C3Mo2Ta [P-6m2] | DFT (PBE) | density of states within about 0.4 eV of the Fermi energy 0.402 states/eV per atom
Ir2MoSi2Zr [Pmc2_1], under 8 GPa | LDA (VWN) | density of states within about 0.4 eV of the Fermi energy 0.491 states/eV per atom
Ir3O8Ti [P2/m], uniaxially strained by +3% along [001] | DFT (PBEsol) | density of states within about 0.4 eV of the Fermi energy 0.399 states/eV per atom
B4CeCo6Y [P6/mmm], (0001)-plane biaxial strain: +3% | DFT (PBE) | density of states within about 0.4 eV of the Fermi energy 0.701 states/eV per atom
CoGa8Y2 [P4/mmm], uniaxially strained by -1% along [001] | DFT (PBE) | density of states within about 0.4 eV of the Fermi energy 0.364 states/eV per atom | total energy per atom referenced to zero strain 0.717 meV atom⁻¹ | applied uniaxial stress (σ > 0 for tension) -1.236 GPa
simple cubic Ge [Pm-3m] | r2SCAN meta-GGA | density of states within about 0.4 eV of the Fermi energy 0.459 states/eV per atom
In [R-3m] | PBE+D3(BJ) | density of states within about 0.4 eV of the Fermi energy 0.439 states/eV per atom
ordered Mg0.5Zn0.5 [P6_3/mmc] | DFT (PBEsol) | density of states within about 0.4 eV of the Fermi energy 0.333 states/eV per atom
Mn3O4 [Fd-3m], under 8 GPa | DFT (PBE) (remark: doubtful) | density of states within about 0.4 eV of the Fermi energy 0.668 states/eV per atom | spin polarization near EF 34.94 %
HfN6Ti2W3 [P3m1], (0001)-plane biaxial strain: +2% | vdW-DF | density of states within about 0.4 eV of the Fermi energy 0.409 states/eV per atom
Sn2Si6C7Ge [P3m1] | DFT-LDA | density of states within about 0.4 eV of the Fermi energy 0.110 states/eV per atom
C2Ge8SiSn [Cm], (010)-plane biaxial strain: +1.6% | PBE+D3(BJ) | density of states within about 0.4 eV of the Fermi energy 0.107 states/eV per atom
MoNbTe8W2 [P-6m2] | r2SCAN meta-GGA | density of states within about 0.4 eV of the Fermi energy 0.261 states/eV per atom
FeMn2Pt9 [P4/mmm] | r²SCAN+rVV10 | density of states within about 0.4 eV of the Fermi energy 0.623 states/eV per atom | spin polarization near EF 6.53 % | largest atomic spin magnetic moment 4.063 μB
SSe7Ta3W [P3m1] | LDA (VWN) | density of states within about 0.4 eV of the Fermi energy 0.521 states/eV per atom
In2GaPSb2 [C2/m] | SCAN | density of states within about 0.4 eV of the Fermi energy 0.330 states/eV per atom
Al2NAs [Pm] | r2SCAN meta-GGA | density of states within about 0.4 eV of the Fermi energy 0.060 states/eV per atom
LiNa5Se6 [P-62m], under 1.5 GPa | SCAN (remark: doubtful: the k-mesh, or the interpolation on it, may be too coarse) | density of states within about 0.4 eV of the Fermi energy 0.198 states/eV per atom
Mo3ReS4Se4 [P3m1], (0001)-plane biaxial strain: +1% | RPBE (remark: doubtful) | density of states within about 0.4 eV of the Fermi energy 0.278 states/eV per atom
Al3CoIr2 [C2/m], uniaxially strained by +2.4% along [010] | DFT (PBEsol) (remark: doubtful) | density of states within about 0.4 eV of the Fermi energy 0.340 states/eV per atom | spin polarization near EF 12.70 %
Fe2Mn9Pt [P4/mmm] | DFT (PBEsol) | density of states within about 0.4 eV of the Fermi energy 1.400 states/eV per atom
Ag2Au9CuIn3 [P3m1], under 8 GPa | DFT (PBE) | density of states within about 0.4 eV of the Fermi energy 0.311 states/eV per atom
Mo3ReS5Se3 [Pm], (001)-plane biaxial strain: -0.75% | DFT (PBE) (remark: doubtful: the cell may not be fully relaxed) | density of states within about 0.4 eV of the Fermi energy 0.275 states/eV per atom
Co6Ru [Cmcm] | DFT (PBE) | density of states within about 0.4 eV of the Fermi energy 1.415 states/eV per atom | spin polarization near EF -27.42 % | largest atomic spin magnetic moment 1.675 μB
Ba2Cu3O8Y [P4/mmm], (001)-plane biaxial strain: -1% | r2SCAN meta-GGA | density of states within about 0.4 eV of the Fermi energy 0.403 states/eV per atom | total energy per atom referenced to zero strain 2.787 meV atom⁻¹ | ⟨σ∥⟩ (tension positive) -3.594 GPa
O8V3W [Cmmm], in the unit cell of Nb3WO8 | LAK | density of states within about 0.4 eV of the Fermi energy 0.305 states/eV per atom | spin polarization near EF 99.66 % | largest atomic spin magnetic moment 1.766 μB
HfTaNbN3 [P21/m], -0.8% uniaxial strain along [100] | DFT (PBEsol) | density of states within about 0.4 eV of the Fermi energy 0.301 states/eV per atom | total energy per atom referenced to zero strain 0.701 meV atom⁻¹ | applied uniaxial stress (σ > 0 for tension) -2.553 GPa
ordered Hf0.5Zr0.5Si [P2_1/m] | DFT (PBE) | density of states within about 0.4 eV of the Fermi energy 0.290 states/eV per atom
ReSe8TaW2 [Pmm2] | DFT (PBE) | density of states within about 0.4 eV of the Fermi energy 0.366 states/eV per atom
Mo3ReS8 [P-6m2], under 1 GPa | DFT-LDA | density of states within about 0.4 eV of the Fermi energy 0.248 states/eV per atom
Mn2PdZn [P4/mmm] | rVV10 | density of states within about 0.4 eV of the Fermi energy 0.860 states/eV per atom | largest atomic spin magnetic moment 3.521 μB
Al4C4Zr [P-3m1], shear strain of +4.5% between the [11-20] and [0001] directions | DFT-LDA | density of states within about 0.4 eV of the Fermi energy 0.118 states/eV per atom